Computed values

r2SCAN on HSE06 geometries predicts that the nitrogen–silicon complex (N(O)–Si(La)) in hexagonal lanthanum(III) oxide (charge +1, spin 1/2, on the O site with 6 La at a mean 2.73 Å, about Cs symmetry, nucleus: La with 6 O at 2.39 to 2.73 Å and 1 N at 2.41 Å, 2.41 Å from the atom with the most spin) (remark: this charge is never the stable one; the isotropic part lacks core polarization) has an isotropic HFCC for lanthanum-139 of 309 MHz and a ¹³⁹La dipolar hyperfine term A_dip (A∥ = A_iso + 2A_dip) of 65.3 MHz.